DFT results

a Sn2HgBi2(001) slab in P-1 (5.7 Å thick film) was studied in optB86b-vdW (remark: doubtful: it includes the strain energy of another functional's geometry), where its surface formation energy equals 0.7 J/m2. a ZrCu3(10-10) slab in P63/mmc (9.7 Å thick film) was studied in DFT (PBEsol), where its mean density of states in a window of roughly ±0.2 eV centred on E_F equals 0.566 states/eV per atom. Within HSE06 hybrid DFT, MgHg2S3 in Cmc21 is found to have a calculated largest gap near E_F of 1.716 eV and a calculated energy separation between the highest filled and lowest empty states of 1.716 eV. A hafnium atom occupying a zirconium lattice site (Hf(Zr)) in ZrIrPt2 in P4/mmm (on 1 of 8 sublattice sites) was studied in DFT (PBEsol), where its mean density of states in a window of roughly ±0.4 eV centred on E_F equals 0.524 states/eV per atom. TiNb5Co8Ag2 in P2/m was studied in DFT (PBEsol), where its mean density of states in a window of roughly ±0.4 eV centred on E_F equals 0.909 states/eV per atom, its spin polarization around the Fermi energy equals 5.21 %, its largest single-site spin moment (m_max) equals 0.995 Bohr magnetons and its excess enthalpy over a mechanical mixture of R-3m Ti3Co4Ag and R-3m Nb3Co4Ag equals -4.925 meV atom⁻¹. A lithium atom occupying a tungsten lattice site (Li(W)) (6-fold site) in W2As3 in C2/m (on 1 of 12 sublattice sites) was studied in r²SCAN+rVV10, where its mean density of states in a window of roughly ±0.4 eV centred on E_F equals 0.337 states/eV per atom. Ca substituting for La in LaPd2Sb2 in Cmme (1 in 6) was studied in PET-MAD-S 1.6 (machine-learned potential), where its energy of substitution equals 1.0 eV. Within HSE06 hybrid DFT, a lanthanum atom occupying a tungsten lattice site (La(W)) in wolframite-type ZnWO4 (on 1 of 4 sublattice sites) is found to have a total spin magnetic moment of the cell of 3 Bohr magnetons and a largest single-site spin moment (m_max) of 0.702 Bohr magnetons. Ti4BiN2S in P-6m2 was studied in PET-OMAD-S (machine-learned potential), where its Voigt–Reuss–Hill shear modulus equals 59.56 GPa, its Young's modulus (Voigt–Reuss–Hill average) equals 157.2 GPa, its elastic stiffness c11 equals 254.8 GPa, its elastic stiffness c12 equals 102.5 GPa, its elastic stiffness c13 equals 99.81 GPa and its elastic stiffness c33 equals 199.7 GPa. RbO2I in Cmcm was studied in MACE-MPA-0 (machine-learned potential) (remark: doubtful: it relaxed to a cell whose proportions differ from the given one's by over 8%), where its volume per atom equals 23 Å³ per atom. A neutral N vacancy (site 2 of 5) in Ga2B3N5 in Cm (30-atom cell) was studied in DD-PBE0, where its calculated largest gap near E_F equals 1.739 eV, its calculated energy separation between the highest filled and lowest empty states equals 1.282 eV, its total spin magnetic moment of the cell equals 0.997 Bohr magnetons and its largest single-site spin moment (m_max) equals 0.164 Bohr magnetons. A gold atom occupying a mercury lattice site (Au(Hg)) (site 3 of 5) in CdHg5Te6 in P1 (on 1 of 10 sublattice sites) was studied in r2SCAN meta-GGA, where its energy of substitution equals 0.7 eV. Within HSE06 hybrid DFT, Pb substituting for In (site 2 of 3) in In2AlP3 in C2 (1 in 16) is found to have a calculated largest gap near E_F of 1.503 eV and a calculated energy separation between the highest filled and lowest empty states of 0.000 eV. The (10-10) surface of MgPb2Se3 in P-3m1 (7.2 Å film) was studied in HSE06 hybrid DFT, where its EA equals 3.6 eV. Within DFT-LDA, a neutral silicon-on-hafnium antisite defect (Si(Hf)) in HfSi2O6 in C2/c (vs. pure elements, 36 atoms/cell) (remark: doubtful: it includes the strain energy of another functional's geometry) is found to have a ΔE_f of 4.6 eV. a Mg5Sb(100) slab in Cmmm (6.6 Å thick film) was studied in HSE06 hybrid DFT, where its mean density of states in a window of roughly ±0.2 eV centred on E_F equals 0.378 states/eV per atom. In substituting for Ca (site 1 of 3) in Ca5MgS6 in C2/m (20% In) was studied in TM (remark: doubtful: the moment doesn't fit the electron count, so bands are partly filled on this k-mesh), where its total spin magnetic moment of the cell equals 0.875 Bohr magnetons and its largest single-site spin moment (m_max) equals 0.302 Bohr magnetons. a CrAl(110) slab in Imma (6.1 Å thick film) was studied in PBEsol+DMFT, where its maximum PM-phase persistent d-shell moment equals 2.798 Bohr magnetons and its maximum short-time (τ = 0) d-shell moment equals 3.248 Bohr magnetons. BaSr2Pd in Cmcm was studied in r²SCAN+SOC, where its mean density of states in a window of roughly ±0.2 eV centred on E_F equals 0.578 states/eV per atom. SrIrBN in P4/nmm was studied in MACE-MPA-0 (machine-learned potential), where its bulk modulus equals 109 GPa. TiV4Mo3 in P4/mmm was studied in DFT (PBEsol), where its mean density of states in a window of roughly ±0.4 eV centred on E_F equals 1.243 states/eV per atom. Within HSE06 hybrid DFT, a BeGeSb2(110) slab in I-42d (4.1 Å thick film) is found to have an EA of 4.3 eV. Within HSE06 hybrid DFT, a slab model of the (100) surface of ordered Hf0.5Ti0.5C (≈10-Å-thick layer, film plane {110} in the underlying cubic frame) is found to have a calculated bandgap of 0.0 eV. Within SCAN+rVV10, a neutral Ta vacancy (site 2 of 2) in LaAlTa2O8 in Cm (48-atom cell, from the pure elements) (remark: doubtful: it includes the strain energy of another functional's geometry) is found to have a ΔE_f of 14.6 eV.